hybrid DFT (HSE06) gives a pair made of Cd at the Ga position and Sn at the Ga position in GaN (charge +1, spin 1/2, about Cs symmetry, nucleus: Ga with 4 N at 1.93 to 1.95 Å, 1.95 Å from the atom with the most spin, mean of 2 alike) an e²qQ/h for ⁶⁹Ga of 15.3 MHz, a η of 0.03, a spin-up minus spin-down electron count in the atom's Voronoi cell of -0.007 electrons, a s contribution to the site's PAW-sphere spin magnetisation of -0.005 electrons, a p contribution to the site's PAW-sphere spin magnetisation of -0.009 electrons and a d-projected spin magnetization within the atom's PAW sphere of 0.008 electrons.